Computed values

Within r2SCAN, an H-containing O vacancy near the Al2O3 interface with the 4H-SiC(0001) face (depth 0.8 Å in a-Al2O3 from interface 1, on Si-face 4H-SiC (0001)) (remark: one site in one model; a lower structure may be missing; not checked against measurements) is found to have a binding energy (positive if bound) relative to interstitial H 4.6 Å into the amorphous Al2O3 (Fermi level at the VBM of 4H-SiC) of 0.92 eV.